Computed values

ωB97M-V//PBE0-D3(BJ) gives the gas-phase reaction Zr(OMe)3(OiPr) → Zr(OMe)3 + OiPr (remark: not checked against measurements) a bond strength as the dissociation enthalpy at T = 298 K of 475.0 kJ mol⁻¹, a Δ_rG (298 K, 1 bar) of 420 kJ mol⁻¹, a Δ_rG (500 K, 1 bar) of 378 kJ mol⁻¹ and a Δ_rG (700 K, 1 bar) of 336 kJ mol⁻¹.

PBE0-D3(BJ) gives gaseous BCl3(PMe3) a dipole moment of 7.29 D, a highest occupied molecular orbital eigenvalue, ε_HOMO of -7.71 eV, a calculated H-L gap of 7.10 eV, a vibrational zero-point energy of 322.2 kJ mol⁻¹, a S° at T = 298 K of 440 J/(mol K) and an ω of the strongest IR band (harmonic) of 742 1/cm.

RPBE//r2SCAN+rVV10 gives the reaction O(surface) + 2 HF(g) → 2 F(surface) + H2O(g) on initially bare α-MoO3(010), after replacing 7.0 O per nm² by 2 F each (1.29 nm² cell) (remark: not checked against measurements; a rebuilt layer, which a real surface needn't reach; the slab may be too thin) an average reaction energy from zero to this coverage of -0.63 eV and a mean energy of reaction for raising the coverage from 5.4 per nm² to this value of -1.38 eV.

r2SCAN molecular dynamics gives the recoil ejection of O from the surface of initially bare TiN(100), then modified (N replaced by 2 O: 5.6 per nm²) (kick along the outward normal to the O atom, which has 2 O-Ti bonds to the surface and lies 0.02 Å below the highest atom, 0.71 nm² cell at 0 K, one trajectory after a recoil of 11.93 eV) a ΔPE at 43.87 fs of 7.46 eV, a ΔPE at 53.8 fs of 7.69 eV and a ΔPE at 64.36 fs of 7.90 eV.

PBEsol on r2SCAN geometries gives Ti vacancy (V_{Ti}) diffusion in titanium (Ti) (space group No. 194) (self-diffusion) (remark: not checked against measurements) a 3D migration barrier of 0.55 eV.

LC-ωPBE-D3(BJ)/SMD//B3LYP-D4 gives the aqueous cleavage of the Si-F bond of Si(OSiH3)2(OH)-F (a cluster model of fluorinated SiO2) by OH⁻ (3 further explicit waters, etchant at 1 mol/L, an alternative to the lowest path found, associative path) (remark: this method missed its lab check) a ΔG‡(25 °C, largest rise from reactants or any earlier minimum) of 69.9 kJ mol⁻¹.

ωB97M-V//ωB97X-D3(BJ) predicts that the gas-phase oxidative addition RhCl(CO) + CH3OH → RhH(CH3O)Cl(CO) (remark: this method missed its lab check on activation energies) has a 298 K activation enthalpy for the triplet channel measured from the separated-reactant asymptote of 146.4 kJ mol⁻¹.

PBE0-D3(BJ)//ωB97X-D3(BJ) gives the gas-phase ligand exchange Si(CH3)4 + Si2H6 → SiH(CH3)3 + CH3SiH2SiH3 (remark: not checked against measurements) an enthalpy of reaction at 298 K of 6.3 kJ mol⁻¹.